Calculated properties

HfRhCuAl (space group F-43m, cubic) by r2SCAN+SOC → enthalpy of formation -0.68 eV/atom
Ba2Cu (space group P-3m1) by HISS+SOC → calculated bandgap 0.00 eV
In2Ga2TeSeS2 (space group Cm) by PET-OMat-S+D3(BJ) (machine-learned potential) → polycrystalline shear modulus in the Voigt-Reuss-Hill approximation 15.51 GPa, Young's modulus (Voigt–Reuss–Hill average) 39.46 GPa, Γ-point frequency of the computational cell's topmost phonon branch 312.1 cm⁻¹, formation energy referenced to the Cm phases of Ga4TeSeS2 and In4TeSeS2 6.561 meV/atom, Poisson's ratio νH in the Hill approximation 0.272
ordered Ba0.5Sr0.5LaAu4 (space group Immm, orthorhombic) by r2SCAN+SOC (remark: doubtful: it includes the strain energy of another functional's geometry) → enthalpy of formation -0.84 eV/atom
Hg3ZnSTe3 (space group R3m) by Stillinger-Weber (force field) → C44 15.08 GPa, Poisson's ratio νH in the Hill approximation 0.347, polycrystalline longitudinal sound velocity 3.094 km s⁻¹, transverse sound velocity vt of the polycrystalline aggregate 1.499 km s⁻¹, Debye temperature derived from elastic moduli 161.5 K
ordered Cs2ZnSn0.5Si0.5 (space group Amm2, orthorhombic) by HISS → bulk elastic modulus 13 GPa
WNb2Al (space group P4/mmm, tetragonal) by HSE06 → C13 144.4 GPa, C33 291.7 GPa, C44 101.5 GPa, Poisson's ratio νH in the Hill approximation 0.308, polycrystalline longitudinal sound velocity 5.628 km s⁻¹, transverse sound velocity vt of the polycrystalline aggregate 2.965 km s⁻¹
Nb2Tl (space group I4/mmm) by PBEsol+DMFT → largest persistent d-electron local moment in the paramagnet 0.109 μB, maximum short-time (τ = 0) d-shell moment 1.752 μB, quasiparticle mass enhancement 1.132
Ti3TaIn2 (space group P4/mmm, tetragonal), pressure: 10 GPa by HSE06 → atomic volume 17.2 Å^3/atom
hcp elemental cadmium (space group P63/mmc, hexagonal) by PBEsol → bulk elastic modulus 58 GPa [expt.: bulk modulus = 46.7 GPa (300 K)]
BiCrF6 (space group R-3, rhombohedral) by HSE06 (remark: doubtful: it relaxed to a cell whose proportions differ from the given one's by over 8%) → maximum local spin moment 2.588 μB
SrPdH4 (space group Immm, orthorhombic), +1.5% [001]/[100] shear strain by vdW-DF2 (remark: without LO-TO splitting) → ω_max(Γ) 1831 cm⁻¹
Cu2CdCl4 (space group P-42m, tetragonal) by r2SCAN → atomic volume 23.4 Å^3/atom
hexagonal InGaO3, pressure: 3 GPa by optPBE-vdW → lowest zone-center optical phonon frequency (negative if imaginary) 81.25 cm⁻¹
delafossite copper indium oxide (space group R-3m, rhombohedral), +1.2% [0001]/[1-100] shear strain by PBE0 → calculated bandgap 2.46 eV
Ag3Cu (space group I4/mmm, tetragonal) by EAM (force field) → bulk elastic modulus 118 GPa